Task: estimate the HSE06 result for a vacancy on the Si site near the SiO2-on-4H-SiC(1-100) interface (1.9 Å inside the 4H-SiC as measured from interface 1, site with 4 bonds to C) (remark: one site in one model; one charge is only metastable; this method missed its lab check).
Answer: vertical charge transition level (charge -3 to -4) above the valence-band maximum of 4H-SiC 4.11 eV, Franck-Condon shift in the final state of the -3 → -4 charge transition 0.45 eV, vertical charge transition level (charge -4 to -3) above the valence-band maximum of 4H-SiC 3.24 eV, Franck-Condon shift in the final state of the -4 → -3 charge transition 0.42 eV and mass-weighted distortion ΔQ (-3/-4) 0.9 amu^½ Å